When the cyclo-SiSiSi adsorption structure on Ru(10-15) is calculated with RPBE//rev-vdW-DF2 (remark: the same calculation in rev-vdW-DF2 missed its lab check; an adsorbate's atoms are at most weakly bonded to each other), the ΔEf [SiH4(g)/H2(g) reference] is -4.59 eV.

We ran optB88-vdW//rev-vdW-DF2 on Al(Me-amd)(CH3) adsorbed on Rh(111) (Me-amd: N,N'-dimethylacetamidinate) (remark: the same calculation in rev-vdW-DF2 missed its lab check) and found that its formation energy relative to Al(s), CH4(g), NH3(g) and H2(g) is 1.06 eV.

We ran HSE06 (relaxed in HSE06) on substitutional F at the O site in amorphous InGaZnO4 (nearest neighbors of the original O atom: Zn (1.97 Å), Ga (2.01 Å), In (2.11 Å), In (2.54 Å), EF = EC, vs. ½F2 and ½O2) (remark: a learned potential made the glass; not checked against measurements; one site in one model) and found that its E_f (q = +1) is -1.06 eV.

We ran hybrid DFT (HSE06) on V_O in a-In-Ga-O (In:Ga = 3:1) (O coordination 2 In + 2 Ga, mean of 4 sites, Fermi level at EC, versus ½O2) (remark: a learned potential made the glass; not checked against measurements) and found that its E_f (q = +2) is 2.47 eV.

We ran optB88-vdW//rev-vdW-DF2 on Ir(CH2CHCCH2) adsorbed on Ir(211) (remark: the same calculation in rev-vdW-DF2 missed its lab check) and found that its formation energy w.r.t. Ir(s) + CH4(g) + H2(g) is 2.91 eV.

We ran optB88-vdW//rev-vdW-DF2 on the CHCHCHCCCHO adsorbate on Mo(110) (remark: the same calculation in rev-vdW-DF2 missed its lab check) and found that its formation energy relative to CH4(g), H2O(g) and H2(g) is 4.23 eV.

We ran r²SCAN+rVV10//rev-vdW-DF2 on TaBr adsorbed on the (110) facet of Al3Ta with Al as the terminating layer (remark: the same calculation in rev-vdW-DF2 missed its lab check) and found that its formation energy w.r.t. Ta(s) + HBr(g) + H2(g) is -0.33 eV.

We ran optB88-vdW//rev-vdW-DF2 on CHCHC adsorbed on Al-terminated θ-CuAl2(001) (remark: the same calculation in rev-vdW-DF2 missed its lab check) and found that its ΔEf [CH4(g)/H2(g) reference] is 3.50 eV.

We ran RPBE//rev-vdW-DF2 on Al(CH3CH(CH2)CH3)I adsorbed on Al-terminated γ-TiAl(110) (remark: the same calculation in rev-vdW-DF2 missed its lab check; some starts fell apart, so it may be short-lived) and found that its formation energy relative to Al(s), CH4(g), HI(g) and H2(g) is 1.46 eV.

We ran RPBE//rev-vdW-DF2 on Ti(NH2) adsorbed on N/Ti-terminated TiN(100) (remark: the same calculation in rev-vdW-DF2 missed its lab check) and found that its formation energy w.r.t. Ti(s) + NH3(g) + H2(g) is 1.03 eV.

We ran r²SCAN+rVV10//rev-vdW-DF2 on SiH2I adsorbed on the (111) facet of NiSi2 with Si as the terminating layer (remark: the same calculation in rev-vdW-DF2 missed its lab check) and found that its formation energy relative to SiH4(g), HI(g) and H2(g) is -1.69 eV.

We ran HISS on interstitial H near the interface of amorphous HfO2 on amorphous SiO2 (2.5 Å into the amorphous SiO2 from interface 2, bonded to 1 O at charge +1, bonded to 1 Si at charge -1, Fermi level at the VBM of amorphous HfO2, against H2 molecules) (remark: one site in one model; includes a wider rearrangement of the stack; the H stays a proton, with its electrons on the stack's own atoms; not checked against measurements) and found that its E_f (q = 0) is 1.54 eV.

When H_i near the a-Al2O3/a-SiO2 interface (host a-Al2O3, depth from interface 2: 4.9 Å, bonded neighbors: 1 O at q = +1, 2 Al at q = -1, Fermi level: VBM of a-Al2O3, reservoir: H2 molecules) is calculated with DFT (r2SCAN) (remark: one site in one model; the H stays a proton, with its electrons on the stack's own atoms; not checked against measurements), the E_f (q = 0) is 2.15 eV.

When Cl at an interstitial site in amorphous In-Zn oxide (In:Zn = 1:2 at. ratio) (at a site where it rests at charge -1 as a chloride ion, with Cl bonded to In at 2.64 Å, Zn at 2.82 Å, In at 2.89 Å, Fermi level at the conduction band minimum, against ½Cl2) is calculated with HSE06 (relaxed in HSE06) (remark: a learned potential made the glass; not checked against measurements; one site in one model), the E_f (q = -1) is -0.69 eV.

We ran RPBE//rev-vdW-DF2 on SiHCH3 adsorbed on the Si-terminated (112) surface of tetragonal MoSi2 (remark: the same calculation in rev-vdW-DF2 missed its lab check) and found that its formation energy relative to CH4(g), SiH4(g) and H2(g) is 0.17 eV.

We ran DFT (r2SCAN) on an O2 molecule at an interstitial site in amorphous InGaZnO with an In:Ga:Zn ratio of 5:1:6 (at a site beside a void where it rests at charge 0 as a triplet O2 molecule, with O bonded to Zn at 2.33 Å, and O bonded to In at 2.56 Å, Fermi level at the conduction band minimum, against O2 gas) (remark: a learned potential made the glass; not checked against measurements, and a related check on crystals missed; without dispersion; one site in one model) and found that its E_f (q = 0) is 0.96 eV and its E_f (q = -2) is 0.42 eV.

We ran rev-vdW-DF2 on PF adsorbed on Si-terminated PtSi(011) (axes b < a < c) (remark: this method missed its lab check) and found that its formation energy relative to HF(g), PH3(g) and H2(g) is -0.72 eV.

When BBB adsorbed on the (10-12) facet of NbSi2 with Si as the terminating layer is calculated with RPBE//rev-vdW-DF2 (remark: the same calculation in rev-vdW-DF2 missed its lab check; the surface itself rearranges), the ΔEf [BH3(g)/H2(g) reference] is -2.05 eV.

When the CH2CC adsorbate on Ni(111) is calculated with optB88-vdW//rev-vdW-DF2 (remark: the same calculation in rev-vdW-DF2 missed its lab check), the ΔEf [CH4(g)/H2(g) reference] is 3.72 eV.

We ran rev-vdW-DF2 on Al(N(CH3)2)Cl(ads) on RhAl(110) (Al/Rh-terminated) (remark: this method missed its lab check) and found that its formation energy E_f with respect to solid aluminum and gaseous CH4, NH3, HCl and H2 is -1.77 eV.

We ran r²SCAN+rVV10//rev-vdW-DF2 on CH3C(CH2)CH2 adsorption on Ru/Si-terminated CsCl-type RuSi(110) (remark: the same calculation in rev-vdW-DF2 missed its lab check) and found that its ΔEf [CH4(g)/H2(g) reference] is 3.16 eV.

When CH3CH adsorbed on the Si-terminated (112) surface of tetragonal WSi2 is calculated with rev-vdW-DF2 (remark: this method missed its lab check; the surface itself rearranges), the ΔEf [CH4(g)/H2(g) reference] is 1.11 eV.

When an O vacancy near the interface of amorphous HfO2 on monolayer MoS2 (HfO2 (amorphous), 5.2 Å in from interface 1, site with hafnium coordination 4, μe at the valence band top of MoS2 (monolayer), energy referred to O2 molecules) is calculated with r²SCAN+rVV10 (remark: one site in one model; not checked against measurements), the E_f (q = +1) is 4.15 eV and the E_f (q = 0) is 6.39 eV.